DFT results

1. ordered GaSe0.5S0.5 (space group Pmn2_1, No. 31): HSE06@PBE theoretical smallest direct gap 2.213 eV
2. Al6CuNi (space group P-6m2, No. 187), under an applied pressure of 12 GPa: GGA-PBEsol density of states within about 0.2 eV of the Fermi level 0.447 states/eV per atom
3. C15 Ir2La, +1.2% strain applied along the [110] axis: GGA-PBE energy relative to the unstrained cell 1.515 meV/atom, uniaxial stress, positive in tension 2.158 GPa
4. Al8P2As3Sb3 (space group P3m1), +2.4% uniaxial strain along [0001], other dimensions held: r2SCAN meta-GGA theoretical band gap 0.63 eV
5. ordered Sc0.5In0.5N (space group P-4m2, No. 115): PBE0 theoretical band gap 2.87 eV
6. HfN3TaZr (space group P3m1, No. 156): PET-OMat-S (machine-learned potential) (remark: without LO-TO splitting) highest zone-center phonon frequency 531 cm-1
7. CoTi (space group Pm-3m, No. 221): GGA-PBE density of states within about 0.2 eV of the Fermi level 0.788 states/eV per atom, mean Fermi velocity 3.814 10⁵ m/s, spin polarisation near the Fermi level 57.38 %, largest spin moment on one atom 1.030 μB
8. CoNiAl2 (space group P4/mmm), +2.4% biaxial strain in the (100) plane, other dimensions held: EAM (force field) (remark: without LO-TO splitting) highest zone-center phonon frequency 328 cm-1